HSE06 gives an isolated sheet of HgPH3 (P21/m) (3-layer slab) a calculated min. direct gap of 3.085 eV.
LDA predicts that the (100) facet of magnesium sesquicarbide (Mg2C3) (C2/m) (18.6 Å thin film) has a calculated min. direct gap of 1.193 eV.
HSE06 gives the (110) facet of K2LiInAs2 (Cmce) (9.9 Å thin film) a calculated min. direct gap of 1.417 eV.
HSE06 gives the (100) surface of Ag2GaBO4 (I-4) (12.1 Å film) a calculated min. direct gap of 2.307 eV.
HSE06 predicts that the (110) facet of Fr2Te3 (Cmc21) (20.8 Å thin film) has a calculated min. direct gap of 1.452 eV.
rev-vdW-DF2 predicts that the (010) facet of Mg2HgSe3 (Cc) (19.1 Å thin film) has a calculated min. direct gap of 1.439 eV.
optB86b-vdW predicts that the (11-20) facet of KIrS2 (R-3m) (9.3 Å thin film) has a calculated min. direct gap of 0.342 eV.
LAK predicts that the (100) facet of ordered HgSe0.5Te0.5 (Pmn21) (4.5 Å thin film) has a calculated min. direct gap of 1.409 eV.
r2SCAN predicts that the (11-20) facet of CaZnPH (P63mc) (9.9 Å thin film) has a calculated min. direct gap of 1.602 eV.
HSE06 predicts that the (11-20) facet of Y2SSeH2 (P-3m1) (5.6 Å thin film) has a calculated min. direct gap of 2.606 eV.
HSE06+D3 gives an isolated sheet of LaBrI2 (Cmcm) (2-layer slab) a calculated min. direct gap of 3.459 eV.
SG4 predicts that the (010) facet of K2HgTe2 (C2/m) (10.6 Å thin film) has a calculated min. direct gap of 1.719 eV.